Computed values

[rev-vdW-DF2] amorphous HfO2 with 6.7 OH per nm², band of the bend of OH bonded to two Hf (the highest in wavenumber of 4 such; one mode per cell) at the reacting site after the step O-H* + HfCl4 → O-HfCl3* + HCl, 1.2 nm² cell (remark: such values missed their lab check in r2SCAN+rVV10; one small patch, and a learned potential made the glass; the product may have lower forms): harmonic frequency = 861 cm^-1
[DFT-HSE06] GaAl3P4 (P-43m), Ag on Al's site, an ordered alloy: most positive stable charge = 1 e, lowest thermodynamically stable charge state = -2 e
[transition-state theory with Eckart tunneling on CCSD(T)//ωB97X-D3(BJ)] gas-phase reaction WOF4 + CH3SH → WO(CH3S)F3 + HF (remark: the same calculation in ωB97M-V missed its lab check on rates; its basis overbinds saddles with such heavy atoms, so the barrier is probably too low): log₁₀ of the rate coefficient in cm³ molecule⁻¹ s⁻¹ at 100 °C in the high-pressure limit = -20.2, log₁₀ of the rate coefficient in cm³ molecule⁻¹ s⁻¹ at 200 °C in the high-pressure limit = -18.9, log₁₀ of the rate coefficient in cm³ molecule⁻¹ s⁻¹ at 300 °C in the high-pressure limit = -18.0, log₁₀ of the rate coefficient in cm³ molecule⁻¹ s⁻¹ at 400 °C in the high-pressure limit = -17.4
[HSE06-D3(BJ)//r²SCAN+rVV10] 5-fold site of α-AlF3(01-12), reaction Al(N2H4)2* + 3 F* → Al vacancy + AlF3(N2H4)2(g) at a top Al atom (originally bonded to 5 F), 1.92 nm² cell (remark: not checked against measurements; a state may be metastable): energy required for desorption of the etch product = 5.49 eV
[HSE06 on r²SCAN geometries] F-43m BP containing 6.7×10²⁰ cm⁻³ of Ge_B defects (1.56% of B sites), periodic array of neutral dopants, at the undoped r2SCAN lattice, no spin-orbit coupling (remark: not checked against measurements): εF − εc = 0.180 eV
[DFT (LDA)] wurtzite AlN co-doped with Ca (8.33% of cation sites) and Ti (8.33% of cation sites), (0001) film at -2% biaxial strain, one quasi-random Al40Ca4Ti4N48 cell, uniform polarization reversal through the layered hexagonal structure (remark: not checked against measurements): energy barrier for polarization reversal = 486.5 meV per formula unit, ΔE between final and initial polarization states, E_final − E_initial, with dopants kept on their original sites = 13.4 meV per formula unit, c-axis spontaneous polarization, half the polarization change on switching = 138.1 μC/cm2
[HSE06 ΔSCF on r²SCAN+rVV10 geometries] GaN(0001) surface with 3/4 of the topmost Ga atoms terminated by NH2 and the remaining 1/4 by NH3, C atom (in CHO2, which has no bond to the surface; bonded to H and 2 O) of reacted HCOOH (split into CHO2 (with no bond to the surface) and H (on N)), coverage 0.95 per nm² (remark: not checked against measurements; the slab has an unscreened polarization field; other products may be lower; less sure, as electrons probably drifted into a level that the hole pulls down): C 1s CLS (ref. C bonded to H and 2 O in HCOOH gas) = -4.07 eV
[r²SCAN + transition-state theory with a kT/h prefactor] near-interface Si dangling bond with three Si back-bonds at HfO2/Si(001), 0.6 Å into the Si from interface 1, the upper (001) face of Si against HfO2, total charge 0, reaction: Si• + NH3 → Si-NH2 + H (remark: one path at one site in one model; the bonds that change differ from those named; the released atom ends up bonded, not free; the products have a lower arrangement; not checked against measurements): zero-point-corrected log10 of the reverse reaction rate in s⁻¹ at 125 °C = 4.3, zero-point-corrected log10 of the reverse reaction rate in s⁻¹ at 400 °C = 8.1
[optB88-vdW//rev-vdW-DF2] *H2O → *OH + *H on Ir(211) predosed with oxygen to 9.1 atoms nm⁻², 1.09 nm² cell (remark: the same calculation in rev-vdW-DF2 missed its lab check on clean surfaces' barriers; the layer rearranges into a lower form than its reference; the layer rearranges into a higher form than its reference, and a lower one may exist; the layer has a lower arrangement that the search missed; the search may have missed a lower arrangement of the layer): Ea,rev (from separately adsorbed products) = 0.62 eV
[LDA on r²SCAN+rVV10 geometries] isolated TiO2(101) slab of 6 cation layers cleaved from bulk anatase (I41/amd), 2×1 cell, bare, doped with 2 Dy for Ti and 1 O vacancy per 39 Å² cell, dopants in the second cation layer (remark: the same calculation in r2SCAN+rVV10 missed its lab check): segregation energy per Dy atom from the film center, negative if favored = -0.177 eV per Dy
[rev-vdW-DF2] decomposition of surface-bound IrCl(CO)3 to surface-bound Ir(CO)3 and Cl on Si-terminated IrSi(011) (b < a < c) bearing an Ir precoverage of 19.1 per nm², 1.57 nm² cell (remark: this method missed its lab check on clean surfaces' barriers; an adsorbed state may be short-lived; it may split as it lands): transition-state energy relative to the adsorbed reactant = 0.12 eV
[PBEsol on HSE06 geometries] α-alumina (R-3c), N_O–Cu_i complex, charge +2, spin 1, about C1 symmetry, nucleus: O with 1 Cu at 1.93 Å and 4 Al at 1.93 to 2.09 Å, 1.93 Å from the atom with the most spin, mean of 2 alike: isotropic hyperfine parameter a for ¹⁷O = -19.5 MHz, electron–nuclear dipolar coupling constant T for ¹⁷O (A∥ = A_iso + 2T) = -13.4 MHz, Voronoi spin population of the atom = 0.156 electrons
[DFT-r2SCAN] non-crystalline In-Ga oxide of metal composition In:Ga = 1:1, O atom (bonded to 2 In and 1 Ga; 3.26 Å from the defect) at an O vacancy holding one H (charge +1; as H on metal; the missing O was bonded to 2 In and 1 Ga; nearest metals Ga at 1.7 Å, In at 2.2 Å, In at 2.3 Å, In at 3.6 Å and In at 3.7 Å) (remark: not checked against measurements; a learned potential made the glass; without the cell's charged background, about 0.2 eV higher per unit of positive charge; with the core hole its sign may differ): O 1s XPS binding energy shift (initial-state approximation) referenced to the mean of all O sites in the defect-free film = -0.33 eV, initial-state O 1s core-level binding energy shift relative to the same atom in the defect-free structure = -0.05 eV
[DFT-HSE06] interstitial H near the interface of Al2O3 on As-terminated GaAs(001), 8.8 Å into the GaAs from interface 1, the upper As-terminated (001) face of GaAs against Al2O3, bonded to 1 As + 1 Ga at charge +1, bonded to 1 Ga at charge -1 (remark: one site in one model; shallow levels aren't counted): thermodynamically stable charge state for EF at the GaAs valence band maximum = 1 e, q(EF = E_CBM), GaAs = -1 e
[HISS] 4H-silicon carbide, As_Si–Cl_C complex, on the hexagonal site of Si and the quasi-cubic site of C, net spin 0 μB at charge +2 and 1 μB at charge +1, in a metastable form at charge +1 (remark: such values missed their lab check): full width at half maximum of the emission band at 0 K for electron capture at charge +2 = 0.27 eV, photoluminescence linewidth at 0 K for recombination of a valence-band hole with the defect in charge state +1 = 0.49 eV
[DFT-r2SCAN] non-crystalline Ga-Zn oxide of metal composition Ga:Zn = 1:2, 48 Zn atoms, defect-free, quenched sample 4 (remark: such values missed their lab check; a learned potential made the glass): ⁶⁷Zn C_Q magnitude averaged over all sites = 25.9 MHz, ⟨abs(C_Q)⟩ of ⁶⁷Zn over the 4 sites with 3 Zn–O bonds each = 51.3 MHz, ⟨abs(C_Q)⟩ of ⁶⁷Zn over the 36 sites with 4 Zn–O bonds each = 23.9 MHz, ⟨abs(C_Q)⟩ of ⁶⁷Zn over the 8 sites with 5 Zn–O bonds each = 21.9 MHz
[DFT-r2SCAN] CuAu-I ordered InGaAs2 (P-4m2), Be_Ga–S_As complex, an ordered alloy, in its lowest form at each charge (remark: not checked against measurements): P_min (q = 0), lowest principal value of the elastic dipole tensor Pij (P > 0 for expansion) = -7.4 eV, median of the three elastic dipole tensor eigenvalues for the defect with charge 0 (positive when the crystal tends to expand) = -7.0 eV, P1 in the 0 charge state (elastic dipole principal values ordered P1 ≥ P2 ≥ P3, positive for dilatation of the crystal) = -6.4 eV
[DFT-r2SCAN] As dangling bond backed by one each of Al, Ga and In, with an Br atom added, near the interface of Al2O3 on As-terminated In0.5Ga0.5As(001), 0.8 Å into the In0.5Ga0.5As from interface 2, the lower As-terminated (001) face of In0.5Ga0.5As against Al2O3 (remark: one site in one model; the carrier is trapped on other atoms nearby; the site was built around H, so may be tight; a lower structure may be missing; the passivant also bonds to other atoms; a nearby site is lower; a lower state of another sort isn't counted; not checked against measurements): detachment energy of bromine as a free atom, with the charge state staying at 0 = 1.89 eV
[PBEsol ΔSCF on r²SCAN+rVV10 geometries] bare Pt(111) surface, N atom (in C2H6N; bonded to 2 C, and to 2 Pt of the surface) of the adsorbed product of the step Ti(NMe2)4 → Ti(NMe2)3* + NMe2*, coverage 0.94 per nm² (remark: its lab check passed, but had no case like this; the program warned about the relaxation's electronic state; the product may have lower forms): binding energy of the N 1s photoemission line (zero at the Fermi level, calibrated using one measured line) = 398.73 eV
[r²SCAN+rVV10] perovskite-type BaTiO3 in which calcium replaces 4 of the barium atoms and hafnium replaces 4 of the titanium atoms in 8 formula units, one quasi-random cell, stress-free, space group P1, pseudocubic axes a ≤ b ≤ c (remark: not checked against measurements; the perovskite cell's tilts and polarity may come from its cation order): largest deviation of α, β or γ from 90° = 0.1 deg
[harmonic transition-state theory on r²SCAN+rVV10//rev-vdW-DF2] splitting of Ti(CH2)Cl3* into TiCl3* + CH2* on the mixed silicon/titanium-terminated Ti5Si3(0001) surface (remark: the same calculation in rev-vdW-DF2 missed its lab check on barriers; run without spin, with rev-vdW-DF2's change with spin added; the program warned about an electronic state): log10 of the rate constant of the forward reaction in s⁻¹ at 200 °C = 11.5, log10 of the rate constant of the forward reaction in s⁻¹ at 300 °C = 11.9, log10 of the rate constant of the forward reaction in s⁻¹ at 400 °C = 12.1, common logarithm of the rate constant of the back reaction in s⁻¹ per site, at 300 °C and unit coverages = -1.3
[DFT-HSE06] interstitial hydrogen near the Al2O3/Si(001) heterointerface, 0.1 Å into the Si from interface 1, the upper (001) face of Si against Al2O3, bonded to 1 O at charge +1, bonded to 1 Si at charge -1, Fermi level at the VBM of Si, against H2 molecules (remark: one site in one model; not checked against measurements): defect formation energy in charge state +1 = 0.22 eV, defect formation energy in charge state 0 = 0.83 eV, defect formation energy in charge state -1 = 1.47 eV
[HSE06 on r²SCAN geometries] zinc selenide (F-43m), Se vacancy at the undissociated screw dislocation, Burgers vector 1/2⟨110⟩, line along ⟨110⟩, lowest core structure found, one defect per 16.0 Å of line (remark: the same calculation in r2SCAN missed its lab check in Si; the core shifts or is rebuilt, so it depends on the defects' spacing): defect–dislocation binding energy at EF = EV + 0.13 eV, positive for attraction = 1.33 eV, defect–dislocation binding energy at EF = EV + 2.31 eV, positive for attraction = 1.50 eV
[ωB97X-D3(BJ)] gas-phase protolysis Rh(acac)(cod) + CH3CH(CH3)OH → Rh(CH3CH(CH3)O)(cod) + Hacac, Hacac: acetylacetone (enol), acac: acetylacetonate, cod: 1,5-cyclooctadiene: Rh-O bond length in the first product (bond formed by the reaction) = 1.97 Å, Mayer bond order of the new Rh-O bond in the first product = 0.61, first product's Hirshfeld charge on rhodium = 0.33 e, interatomic distance R(H-O) of the newly created bond in the second product = 1.01 Å, BO_Mayer(H–O) of the new bond in product 2 = 0.86
[HSE06 ΔSCF on r²SCAN geometries] HZO (Pc), C_O–La_Zr complex, polar orthorhombic phase, Hf and Zr in alternate (001) planes, charge +1, on the O site with 2 Hf at 2.13 to 2.25 Å and 2 Zr at 2.13 to 2.26 Å, atom: O with 1 C at 1.52 Å, 2 Hf at 2.16 to 2.33 Å and 2 Zr at 2.32 to 2.80 Å, 1.5 Å from the defect (remark: such values missed their lab check): O 1s XPS chemical shift vs. the equivalent site in the defect-free crystal = 1.58 eV, O 1s binding energy minus its site-averaged value in the defect-free lattice = 1.82 eV
[DFT-r2SCAN] cubic yttrium oxide, N_O defect, net spin 1 μB at charge +4 and 2 μB at charge +3, in a metastable form at charge +3 (remark: it has rearranged away from the named sites; one charge is never the lowest (negative U); a lower electronic state was found; such values missed their lab check): full width at half maximum of the emission band at 0 K for electron capture at charge +4 = 0.48 eV
[DFT-PBEsol] alpha-quartz germanium dioxide, interstitial gallium diffusion, path: the lowest for long-range travel along one line, charge +3 (remark: not checked against measurements): migration barrier = 0.35 eV
[LAK ΔSCF on r²SCAN geometries] non-crystalline In-Ga oxide of metal composition In:Ga = 3:1, O atom (of those within 4 Å) whose 1s level changes most at interstitial H (charge -1) (remark: not checked against measurements; a learned potential made the glass; some sites may ionize in a larger cell; some sites aren't minima in HSE06; some sites include a lasting rearrangement of the glass; most sites probably have a lower form): dispersion (1 s.d.) of oxygen 1s core-level shifts among 34 sites = 0.40 eV
[HSE06 on r²SCAN+rVV10 geometries] Hf0.5Zr0.5O2 + 12.5 at.% Gd (cation basis), orthorhombic Pbca, antipolar, with 3.12% of O sites empty to balance the dopant charge, clamped to the polar phase's (001) plane at +2% biaxial strain, in its own lowest orientation, one quasi-random Hf14Zr14Gd4O62 cell (remark: not checked against measurements): energy relative to the polar orthorhombic Pca2_1 film = -8.4 meV per formula unit
[r²SCAN+rVV10] ZnF2(110), reaction Zn(CH3COO)* + F* → Zn vacancy + ZnF(CH3COO)(g) at a top Zn atom (originally bonded to 5 F), 1.65 nm² cell (remark: not checked against measurements): energy required for desorption of the etch product = 4.53 eV
[optB86b-vdW on r²SCAN geometries] Nb4N3 (I4/mmm), Sn_Nb defect, the lowest of the inequivalent sites (remark: not checked against measurements): Sn impurity formation energy, referenced to bulk Sn and bulk Nb = 4.30 eV
[DFT-r2SCAN] wurtzite Zn0.67Mg0.33O:Sc with 8.33% cation-site substitution and 4.17% of cation sites vacant for charge compensation, stress-free, one quasi-random Zn26Mg16Sc4O48 cell (remark: the same calculation in r2SCAN+rVV10 missed its lab check): basal-plane high-frequency permittivity ε∞,11, 3 ∥ c = 3.54, εzz^∞ (z ∥ c) = 3.63